DFT results

- Fe2Co4Ge2C (I4/mmm): DFT (r2SCAN) EFG V_zz (Ge) 0.76 ×10²¹ V/m², Ge quadrupolar asymmetry parameter η_Q 0.00, modulus of the germanium nuclear quadrupole coupling e²Qq/h 3.61 MHz, highest NQR transition frequency for Ge 0.602 MHz, EFG V_zz (C) -0.33 ×10²¹ V/m², C quadrupolar asymmetry parameter η_Q 0.00
- HfCrZn₄ (F4̄3m): DFT (r2SCAN) DOS(E_F) (with SOC) 0.64 per eV per atom, cohesive energy with SOC 2.70 eV per atom
- C₇H₁₃IO₅ (C2): r2SCAN+rVV10 electron effective mass along b 7.7 m0, effective electron mass in the a direction 25 m0
- Gd₃Mn₂C₆ (P6₃/m): DFT (r2SCAN) closest C–C contact distance 1.36 angstrom, shortest Mn–C distance 1.84 angstrom, shortest Gd–C distance 2.49 angstrom